Q: What does DFT (r2SCAN) give for the $\mathrm{H_{i}}$-$\mathrm{Y_{Hf}}$ associate in polar orthorhombic HfO$_{2}$ (#29) (C1-symmetric defect with net charge -2)?
A: The mean distance from H to 2 Hf neighbours (for the defect's H, 96-site cell, one k-point) is 2.022 Å and the net spin moment is 0 μB.